First-principles data

When the reaction N2H4* → NH2NH* + H* on Mo(321) precovered with 7.2 Cl per nm² (1.11 nm² cell) is calculated with RPBE//rev-vdW-DF2, the activation energy (Ea) relative to the adsorbed reactant state is 0.92 eV, the Ea of the reverse step, with the products adsorbed apart as the reference is 1.15 eV and the TS energy shift, covered minus clean surface, gas-referenced is 0.45 eV.

We ran r²SCAN+rVV10//rev-vdW-DF2 on RuO₃(a) → RuO₂(a) + O(a) on the Ru(0001) surface with a preadsorbed silicon density of 15.7 atoms/nm² (1.02 nm² of surface per periodic cell) (remark: the same calculation in rev-vdW-DF2 missed its lab check on clean surfaces' barriers; the surface itself rearranges; an adsorbed state may be short-lived; the barrier may be far too high, as the path may not begin at the reactant's lowest pose; the layer is metastable; only an estimate, as no saddle converged) and found that its activation energy (Ea) relative to the adsorbed reactant state is 0.64 eV.

We ran rev-vdW-DF2 on the reaction Ir(C2H4)2(acac)* → Ir(C2H4)(acac)* + C2H4* on Ir(211) precovered with 5.5 H per nm² (1.82 nm² cell, acac: acetylacetonate) (remark: this method missed its lab check on clean surfaces' barriers; DFT didn't follow the whole path) and found that its activation energy (Ea) relative to the adsorbed reactant state is 0.15 eV and its transition-state energy referenced to the vapour-phase reactant is -1.86 eV.

When the reaction Rh(acac)(cod)* → Rh(cyclo[CCH2CH2CHCHCH2CH2CH])(acac)* + H* on Rh(211) precovered with 7.3 CO per nm² (1.78 nm² cell, acac: acetylacetonate, cod: 1,5-cyclooctadiene) is calculated with r²SCAN+rVV10//rev-vdW-DF2 (remark: the same calculation in rev-vdW-DF2 missed its lab check on clean surfaces' barriers; the slab's lower magnetic state isn't used), the activation energy (Ea) relative to the adsorbed reactant state is 0.72 eV, the transition-state energy referenced to the vapour-phase reactant is -1.95 eV and the TS energy shift, covered minus clean surface, gas-referenced is 2.01 eV.